Computed values

PBE+D3(BJ) run on SnSTe (P63mc) (remark: doubtful: it relaxed to a cell whose proportions differ from the given one's by over 8%) finished: volume = 25.4 Å³/atom
DFT-PBE run on Bi₃O₄, nanosheet finished: density of states within about 0.2 eV of the Fermi level = 0.167 states/eV per atom
DFT-r2SCAN run on TiNbAlC (P-6m2) finished: density of states within about 0.2 eV of the Fermi level = 0.326 states/eV per atom
LDA (VWN) run on CdI2-type TiTe₂ finished: density of states within about 0.2 eV of the Fermi level = 0.488 states/eV per atom, mean Fermi velocity = 4.536 10⁵ m/s
DFT-PBEsol run on MoS₃, nanosheet, isotropic in-plane strain of -0.5% (remark: doubtful: the cell may not be fully relaxed) finished: ionization potential = 6.09 eV
PET-MAD-S 1.6 (machine-learned potential) run on In₃P₂As (C222, no. 21) finished: lowest optical phonon at the zone centre (negative if imaginary) = 57.33 cm⁻¹
PET-OMat-S (machine-learned potential) run on Ag₂CuO₂ (R3̄m, no. 166) finished: elastic constant C44 = 8.53 GPa, Poisson's ratio (Hill average) = 0.415, longitudinal speed of sound in a polycrystal = 4.259 km/s, transverse speed of sound in a polycrystal = 1.625 km/s, elastic Debye temperature = 236.7 K
CHGNet 0.3.0 (machine-learned potential) run on epsilon-FeSi, ε_[001] = +2.4%, uniaxial finished: energy relative to the unstrained cell = 1.040 meV/atom, uniaxial stress, positive in tension = 1.357 GPa